First-principles data

When intralayer W_i in freestanding 1L-WSe2 (2H, biaxial strain ε = +4%) is calculated with r2SCAN+rVV10+SOC (remark: the same atoms are lower as another defect; such values missed their lab check), the charge-state transition level (0/−) referenced to the VBM is 1.15 eV, the charge-state transition level (0/−) under the CBM is -0.19 eV and the charge-state transition energy E(0/-1) on the absolute vacuum scale is -4.11 eV.
When a Zn atom (bonded to 4 O at 1.94 to 2.07 Å) in amorphous InGaZnO4 with a low mass density of 5.24 g cm⁻³ (melt-quench model no. 4, without defects) is calculated with r2SCAN (remark: such values missed their lab check; a learned potential made the glass), the ⁶⁷Zn quadrupolar coupling constant C_Q is 20.3 MHz and the quadrupolar asymmetry is 0.62.
We ran transition-state theory on HSE06-D3(BJ)//r2SCAN+rVV10 on MoO2Br2 adsorbed on a full inhibitor layer of (dimethylamino)trimethylsilane (bound by SiMe3(NMe2) + H* → SiC3H9* + C2H7N; 2.8 per nm²) on a-SiO2 (4.1 OH/nm²) (1.45 nm² periodic slab model) (remark: not checked against measurements; one patch of a glass that a learned potential made; the slab has a lower form; with estimated vibrations) and found that its log10 k_des (k_des in s⁻¹) for desorption of the intact molecule at 250 °C is 12.2.
When Mg on Si's site in 4H-SiC (P63mc) (4H polytype, charge +1, spin 3/2, on the quasi-cubic site of Si, about C3v symmetry, nucleus: C with 4 Si at 1.88 to 1.90 Å, 2.91 Å from the atom with the most spin, mean of 6 alike) is calculated with HSE06, the smallest-magnitude principal value of the ¹³C hyperfine tensor is 1.06 MHz, the intermediate-magnitude principal value of the ¹³C hyperfine tensor is 1.25 MHz, the A(¹³C) principal value (largest in magnitude) is 8.15 MHz and the core spin-polarisation contribution to the ¹³C Fermi contact term is -2.70 MHz.